Calculated properties

Q: What does r2SCAN on HSE06 geometries give for the (Ti_Hf + Si_Hf) complex in baddeleyite-type HfO₂ (charge +1, spin 1/2, about C1 symmetry, nucleus: O with 3 Hf at 2.06 to 2.16 Å, 2.57 Å from the atom with the most spin) (remark: a lower, rearranged state exists)?
A: The quadrupole coupling eQVzz/h of ¹⁷O is -1.13 MHz and the net spin on the atom (in its Voronoi cell) is 0.015 electrons.

Task: estimate the PBEsol on HSE06 geometries result for the (Si_Al + Cl_O) complex in alpha-Al₂O₃ in R3̄c, no. 167 (charge +1, spin 1/2, about C1 symmetry, nucleus: O with 1 Si at 1.72 Å and 3 Al at 1.89 to 2.15 Å, 1.72 Å from the atom with the most spin) (remark: this charge is never the stable one; the sign means little, as η is near 1).
Answer: quadrupole coupling eQVzz/h of ¹⁷O -2.81 MHz

Task: estimate the r2SCAN on HSE06 geometries result for Al on Zr's site next to interstitial H in HfZrO4 in Pc (polar orthorhombic phase, Hf and Zr in alternate (001) planes, charge -1, spin 1/2, about C1 symmetry, nucleus: O with 1 H at 0.98 Å, 1 Al at 1.94 Å, 1 Zr at 2.39 Å and 1 Hf at 2.40 Å, 2.39 Å from the atom with the most spin) (remark: this charge is never the stable one).
Answer: quadrupole coupling eQVzz/h of ¹⁷O -5.08 MHz and net spin on the atom (in its Voronoi cell) 0.041 electrons